1. first transition state in the aqueous cleavage of the Zn-O bond of Zn(OH)(H2O)2-OSn(OH)3 (a cluster model of an oxide of In, Ga, Zn or Sn, such as IGZO or ITO) by H3PO4, 3 further explicit waters, etchant at 1 mol/L, a path on which the metal first binds the new group; at this point: Zn-O forms: B3LYP-D4/C-PCM Zn–O distance to the leaving group 1.998 Å, imaginary frequency magnitude 80 1/cm, forming Zn–O bond distance 2.664 Å, angle between the forming bond and the leaving-group bond 68 degrees
2. the first transition state in the aqueous cleavage of the Zn-O bond of Zn(OH)(H2O)2-OZn(OH)(H2O)2 (a cluster model of an oxide of In, Ga, Zn or Sn, such as IGZO or ITO) by acetic acid, 3 further explicit waters, etchant at 1 mol/L, a path on which the metal first binds the new group; at this point: Zn-O forms: B3LYP-D4/C-PCM Zn–O distance to the leaving group 1.934 Å, imaginary frequency magnitude 80 1/cm, forming Zn–O bond distance 2.846 Å, angle between the forming bond and the leaving-group bond 79 degrees
3. second transition state in the aqueous cleavage of the Zn-O bond of Zn(OH)(H2O)2-OZn(OH)(H2O)2 (a cluster model of an oxide of In, Ga, Zn or Sn, such as IGZO or ITO) by oxalic acid, 3 further explicit waters, etchant at 1 mol/L, a path on which the metal first binds the new group; at this point: Zn-O forms: B3LYP-D4/C-PCM Zn–O distance to the leaving group 1.992 Å, imaginary frequency magnitude 48 1/cm, forming Zn–O bond distance 3.169 Å, angle between the forming bond and the leaving-group bond 77 degrees
4. gaseous Zn(OMe)⁺, singlet, cation of: methoxozinc: ωB97X-D3(BJ) (remark: the ion is at best metastable) Zn-O internuclear distance 1.757 Å
5. gaseous Zn(thd)2, thd: 2,2,6,6-tetramethyl-3,5-heptanedionato: PBE0-D3(BJ) d(Zn-O), centre to ligand 1.931 Å, intrinsic atomic orbital partial charge on the central zinc 1.53 e, atoms-in-molecules (AIM) charge of the central Zn atom 1.39 e
6. first intermediate in the aqueous cleavage of the Zn-O bond of Zn(OH)(H2O)2-OSn(OH)3 (a cluster model of an oxide of In, Ga, Zn or Sn, such as IGZO or ITO) by oxalic acid, 3 further explicit waters, etchant at 1 mol/L, a path on which the metal first binds the new group; at this point: with the bond whole and a new group other than water on the metal: B3LYP-D4/C-PCM Zn–O distance to the leaving group 2.016 Å
7. intermediate in the aqueous cleavage of the Zn-O bond of Zn(OH)(H2O)2-OZn(OH)(H2O)2 (a cluster model of an oxide of In, Ga, Zn or Sn, such as IGZO or ITO) by HCl, 3 further explicit waters, etchant at 1 mol/L, its parts already together, a path on which the metal first binds the new group; at this point: with the bond whole and a new group other than water on the metal: B3LYP-D4/C-PCM Zn–O distance to the leaving group 1.990 Å, d(Zn–Cl) of the new bond 2.266 Å, entering group–reaction centre–leaving group bond angle 116 degrees
8. gaseous Zn(OMe)2: PBE0-D3(BJ) d(Zn-O), centre to ligand 1.752 Å, intrinsic atomic orbital partial charge on the central zinc 1.42 e, atoms-in-molecules (AIM) charge of the central Zn atom 1.23 e
9. first intermediate in the aqueous cleavage of the Zn-O bond of Zn(OH)(H2O)2-OZn(OH)(H2O)2 (a cluster model of an oxide of In, Ga, Zn or Sn, such as IGZO or ITO) by two HF, 3 further explicit waters, etchant at 1 mol/L, its parts already together, a path on which the metal first binds the new group; at this point: with the bond whole and a new group other than water on the metal: B3LYP-D4/C-PCM Zn–O distance to the leaving group 2.001 Å, d(Zn–F) of the new bond 1.912 Å, entering group–reaction centre–leaving group bond angle 111 degrees
10. product complex of the gas-phase ligand exchange Rh(acac)(cod) + Zn(C2H5)2 → Rh(C2H5)(cod) + Zn(C2H5)(acac), singlet; acac: acetylacetonate, cod: 1,5-cyclooctadiene: ωB97X-D3(BJ) Zn-O internuclear distance for the bond formed in going from reactants to products 1.95 Å, Mayer bond order of the new Zn–O bond made by the reaction 0.96
11. gaseous Zn(acac)2, name: bis(acetylacetonato)zinc: ωB97X-D3(BJ) distance between the central Zn atom and a coordinating O atom 1.952 Å, smallest oxygen–zinc–oxygen angle 96 degrees, maximum O–Zn–O valence angle 117 degrees
12. cubic copper (Cu) [Fm-3m], substitutional-interstitial Zn-O pair (Zn on the Cu site), 108-site supercell: r2SCAN meta-GGA Zn–O distance in the lowest-energy configuration found 1.98 Å